According to GGA-PBEsol, cubic TiMnCoGa [F-43m, cubic] (-2.4% biaxial strain in (001), no Poisson relaxation) has an average nearest-neighbor distance of 2.463 Å, a minimum first-shell coordination distance d_min of Mn of 2.463 Å and a distance from Mn to its farthest first-shell neighbor of 2.463 Å. According to SOGGA, Heusler TiRu2Al [Fm-3m] has a formation energy per atom of -0.7 eV atom⁻¹. According to GGA-PBEsol, monoclinic Pb3O2Br2 [C2/m, monoclinic] has a formation energy per atom of -1.0 eV atom⁻¹. Measurements on Pb3O2Br2 (Pnma) find a formation enthalpy of -738.06 kJ/mol. According to r²SCAN, orthorhombic BaSrAl4Ge4 [Cmmm, orthorhombic] (applied [100]–[001] shear of +4.5%) (remark: doubtful: it relaxed to a cell whose proportions differ from the given one's by over 8%) has a computed energy band gap of 0.0 eV. According to MS1, SrBi2O6 [P-31m] (+3% uniaxial strain along [11-20]) has a median photon energy of the optical transitions of 6.900 eV, a strain energy of 4.907 meV per atom and a uniaxial normal stress (compression negative) of 3.406 GPa. At the HISS level, tetragonal ScMn2Ga4 [I4/mmm, tetragonal] shows a DOS near EF (about ±0.2 eV) of 0.399 states/eV per atom, a spin polarization ratio near the Fermi energy of 1.59 % and a largest atomic spin magnetic moment of 4.231 μB. According to GGA-PBEsol, triclinic MgAgInSe2S [P1, triclinic] (P1 ordered phase, 56% dissimilar pairs) has a cell volume per atom of 26 Å³ per atom. According to r2SCAN+rVV10, hexagonal RuN3O3Br [P63mc, hexagonal] (remark: doubtful) has a directionally averaged hole effective mass (harmonic mean) of 2.384 m_e. At the r²SCAN level, Na2LiSbSe4 [I-4] (remark: doubtful: it relaxed to a cell whose proportions differ from the given one's by over 8%) shows a conduction-band effective mass of 0.81 m_e. At the HSE level, hexagonal Zr4ZnC2Bi [P-6m2, hexagonal] (remark: doubtful: it includes the strain energy of another functional's geometry) shows a formation energy per atom of -0.7 eV atom⁻¹. At the PET-OMAD-S (machine-learned potential) level, orthorhombic BaYAgTe3 [Cmcm, orthorhombic] shows a Voigt–Reuss–Hill shear modulus of 17.35 GPa, an E_VRH of 44.88 GPa, a Poisson's ratio νH in the Hill approximation of 0.293, a longitudinal wave speed cL in a polycrystal of 3.050 km/s, a speed of sound (shear waves, polycrystal) of 1.649 km/s and an elastic-constant Debye temperature TD of 174.2 K. According to r2SCAN+D3(BJ), C2H5N7O4 [P21/c] (at 1 GPa) has a distance from N to its farthest first-shell neighbor of 1.395 Å and a dilatation ΔV/V of -4.344 %. According to optB88-vdW, AuSbTe [C2/c] has a conduction-band effective mass of 0.15 m_e. According to GGA-PBEsol, tetragonal BaV2SnO6 [P4/mmm, tetragonal] (remark: doubtful) has a formation energy per atom of -2.4 eV atom⁻¹. At the GGA-PBEsol level, tetragonal La2Ni3MnGa4 [P-4m2, tetragonal] shows a computed energy band gap of 0.0 eV. According to r2SCAN+rVV10, rhombohedral chromium hexafluoride (CrF6) [R-3, rhombohedral] ((11-20) biaxial strain, ε = -0.75%) has a strain energy of 0.619 meV per atom and an average in-plane stress (σxx + σyy)/2 (tensile > 0) of -0.359 GPa.